Q: What does r2SCAN on HSE06 geometries give for the Ag_Ga defect in beta-gallium oxide (charge 0, spin 1, on the Ga site with 6 O at a mean 2.00 Å, about Cs symmetry, nucleus: Ga with 4 O at 1.83 to 1.86 Å, 3.36 Å from the atom with the most spin, mean of 2 alike) (remark: the isotropic part lacks core polarization; in a test radical the isotropic part was over 25% off the all-electron value)?
A: The ⁶⁹Ga isotropic hyperfine coupling is -10.6 MHz and the b(⁶⁹Ga) (axial hf term, A∥ = a + 2b) is 1.13 MHz.

Q: What does PBEsol on HSE06 geometries give for the As_N-Fe_Ga associate in wurtzite gallium nitride (charge 0, spin 5/2, about C3v symmetry, nucleus: Ga with 4 N at 1.96 to 1.97 Å, 5.62 Å from the atom with the most spin) (remark: the isotropic part lacks core polarization)?
A: The ⁶⁹Ga isotropic hyperfine coupling is -3.22 MHz and the b(⁶⁹Ga) (axial hf term, A∥ = a + 2b) is 0.19 MHz.

Task: estimate the hybrid DFT (HSE06) result for the W_i defect in zinc-blende gallium arsenide [F-43m, cubic] (charge +2, spin 1, about C3v symmetry, nucleus: Ga with 4 As at 2.40 to 2.55 Å and 1 W at 2.56 Å, 2.56 Å from the atom with the most spin) (remark: the isotropic part lacks core polarization).
Answer: ⁶⁹Ga isotropic hyperfine coupling -54.6 MHz and b(⁶⁹Ga) (axial hf term, A∥ = a + 2b) -0.32 MHz